DFT results

crystal & symmetry & case & method & remark & result \\
\hline
wolframite-type GaTaO4 & P2/c & Pt substituting for Ga, 1 in 4 & DFT (LDA) & doubtful: it includes the strain energy of another functional's geometry & substitution energy E_sub 5.1 eV \\
Pd₂FeO₆ & No. 162 & - & rVV10 & doubtful & volume 11 A^3/atom \\
InPt₆Ti & No. 123 & neutral N interstitial, supercell size: 32 atoms, reference: pure elements & DFT (r2SCAN) & - & ΔEf 2.5 eV \\
Ba2CN2BrCl & P1 & - & PET-MAD-S 1.6 (machine-learned potential) & - & volume 26 A^3/atom \\
Pb₄Au₂Sr₃ & No. 12 & - & DFT (r2SCAN) & - & E_form -0.6 eV atom⁻¹ \\
RbAuTe & P63/mmc & I substituting for Te, 1 in 8 & TPSS & doubtful: it includes the strain energy of another functional's geometry & substitution energy E_sub 0.5 eV \\
Y₆CSe₃S₂ (010) surface & No. 12 & slab thickness = 5.8 Å & DFT (PBEsol) & - & work function 2.9 eV \\
Sn₃Zr₂S₃Se₇ & No. 8 & isolated sheet, 2-layer stack & DFT (LDA) & - & density of electronic states g(E) within roughly 0.2 eV on either side of the Fermi level 0.187 states/eV per atom \\